Simulation summary

RuRh2Co (space group R-3m) / DFT-PBEsol (remark: without LO-TO splitting) / highest zone-center phonon frequency 261 cm⁻¹
NbNi$_{2}$Al (space group P4/mmm), (110) surface plane, 13.7 Å thick film / optB88-vdW / density of states within about 0.2 eV of the Fermi level 0.633 states/eV per atom
Sr$_{2}$Pd$_{2}$Zn$_{3}$ (space group C2/m), (110) surface plane, 11.4 Å thick film / MACE-MPA-0 (machine-learned potential) / surface energy 0.8 J/m²
Pd5Cu4 (space group I4/mmm), (110) surface, 11.4 Å film / DFT-PBEsol / density of states within about 0.2 eV of the Fermi level 0.840 states/eV per atom
InSiTe$_{3}$ (space group P-31m) / DFT-HSE06 / calculated widest gap near the Fermi level 0.969 eV / calculated gap between filled and empty levels 0.969 eV
ordered Hf$_{0.5}$Zr$_{1.5}$S$_{3}$ (space group C2/m), C-on-S substitution (site 2 of 2), on 1 of 18 sublattice sites / DFT-HSE06 (remark: doubtful: the cells may differ in a second way, such as a distortion that only some of them made, so their differences needn't come from the stated change) / substitution energy 2.5 eV
cubic perovskite strontium metasilicate, La-on-Sr substitution, on 1 of 8 sublattice sites / DFT-r2SCAN (remark: doubtful) / net spin moment of the cell 0.407 μB / largest spin moment on one atom 0.025 μB
CuH6N2Br (space group C2/c), Te substituting for Br, 16.7% Te / rVV10 / net spin moment of the cell 1 μB / largest spin moment on one atom 0.211 μB
Al$_{6}$PAs$_{3}$Sb$_{2}$ (space group Pm), Sn-on-Al substitution (site 2 of 6), 16.7% Sn-doped / DFT-HSE06 / calculated widest gap near the Fermi level 0.672 eV / calculated gap between filled and empty levels 0.000 eV
Ba$_{3}$SrSe$_{3}$Te (space group Pmmm) / DFT-r2SCAN / volume 37 Å³ per atom
CdSnWO$_{6}$ (space group P4$_{2}$nm), (100) surface plane, 4.8 Å thick film / DFT-HSE06 / calculated band gap 4.3 eV
W$_{8}$Mo (space group I4/mmm), (110) surface plane, 6.7 Å thick film / EAM (force field) / surface energy 2.6 J/m²
MnRh2Sb (space group I4/mmm) / BLYP / net magnetic moment 1.1 μB per atom
TiMoWO$_{9}$ (space group P4mm) / DFT-HSE06 / net magnetic moment 0.2 μB per atom
Ag2In4BiSbTe4 (space group C222) / DFT-HSE06 (remark: doubtful: it includes the strain energy of another functional's geometry) / energy of mixing from AgIn2SbTe2 and AgIn2BiTe2 in the I-4m2 structure 2.119 meV/atom
ZnCr$_{2}$SnO$_{6}$ (space group R3), neutral Cr vacancy defect (site 2 of 2), 40-site supercell / DFT-r2SCAN / net spin moment of the cell 18 μB / largest spin moment on one atom 2.590 μB
CaH$_{2}$PbO$_{2}$Br$_{2}$ (space group Cm), F-on-O substitution (3-fold site), on 1 of 8 sublattice sites / DFT-HSE06 / substitution energy 1.8 eV
YSbO3 (space group R3m) / DFT-r2SCAN / volume 18 Å³ per atom
Sc$_{6}$RuGe$_{2}$ (space group P-62m) / DFT-PBEsol / lowest optical phonon at the zone centre (negative if imaginary) 97.64 cm⁻¹
TiNbGaAl (space group Pmmm), Mn-on-Ti substitution, on 1 of 8 sublattice sites / DFT-PBEsol / substitution energy 1.1 eV
Mg$_{3}$YCu$_{8}$ (space group Cm), neutral Cu vacancy defect (site 2 of 4), 36-atom supercell, elemental reference states / PET-OMAD-S (machine-learned potential) / formation energy 1.2 eV
ruthenium metal (space group R-3m) / SOGGA / density of states within about 0.4 eV of the Fermi level 0.883 states/eV per atom
ordered In$_{0.6}$Al$_{0.4}$Sb (space group I-4m2), neutral Sb vacancy defect (next to 2 Al and 2 In), 30-site supercell / r2SCAN+rVV10 (remark: doubtful: the moment doesn't fit the electron count, so bands are partly filled on this k-mesh) / net spin moment of the cell 0.652 μB / largest spin moment on one atom 0.079 μB
TaMoN (space group P4/nmm), Se-on-N substitution, 6.25% Se-doped / DFT-r2SCAN / density of states within about 0.4 eV of the Fermi level 0.283 states/eV per atom